DFT results

| Crystal | Space group | System | Functional | Remark | Result |
|---|---|---|---|---|---|
| tetragonal PbBeSTe | I-4m2, tetragonal | - | DFT-PBEsol | - | directional harmonic mean hole mass ⟨1/mh*⟩⁻¹ 0.350 m_0 |
| cubic Rh3Ga | Fm-3m, cubic | - | DFT (LDA) | doubtful | formation energy -0.12 eV per atom |
| orthorhombic PbMgSe2 | Pmmn, orthorhombic | - | rev-vdW-DF2 | - | directional harmonic mean hole mass ⟨1/mh*⟩⁻¹ 0.217 m_0; Voigt–Reuss–Hill shear modulus 10.76 GPa; Young's modulus (Voigt–Reuss–Hill average) 28.07 GPa; Poisson's ratio (Voigt–Reuss–Hill average) 0.305 |
| rhombohedral Zn3InAlS6 | R3, rhombohedral | - | DFT-HSE06 | - | theoretical density 3.668 g/cc; mean nearest-neighbor separation 2.298 Å; unit-cell parameter a 6.665 Å; c-axis lattice parameter 18.72 Å; mean first-shell distance ⟨R⟩ for the S site 2.365 Å |
| CaCuZn2Se4 | I-42m | +1.2% uniaxial strain along [110] | DFT-PBEsol | - | strain energy 0.228 meV/atom; uniaxial stress (tension positive) 0.211 GPa |
| Mg4BC | P-3m1 | P-3m1 order with 100% unlike pairs | TM | - | cell volume per atom 14.5 A^3/atom |
| LuIn2BiTe4 | P2/m | - | DFT-HSE06 | doubtful: so small a gap may close between the k-points | computed Eg 0.02 eV |
| orthorhombic MnPd3Cu4 | Immm, orthorhombic | - | MACE-MPA-0 (machine-learned potential) | - | cell volume per atom 13.7 A^3/atom |
| tetragonal Cd2GeS4 | I-42m, tetragonal | - | DFT-r2SCAN | - | Debye characteristic temperature from elastic data 214.6 K |
| α-N | Pa-3 | at 1 GPa | r2SCAN+D3(BJ) | doubtful: the pseudopotential, basis or grid may have caused an error | cell volume per atom 17.1 A^3/atom |
| rhombohedral Nb3Ru4Sn | R-3m, rhombohedral | - | vdW-DF3-opt2 | - | formation energy -0.20 eV per atom |
| cubic calcium hexafluorotitanate | Fm-3m, cubic | - | DFT-r2SCAN | - | theoretical density 2.382 g/cc; mean nearest-neighbor separation 1.922 Å; unit-cell parameter a 8.258 Å; mean distance d_avg of the 6 nearest atoms from the Ti site 1.875 Å |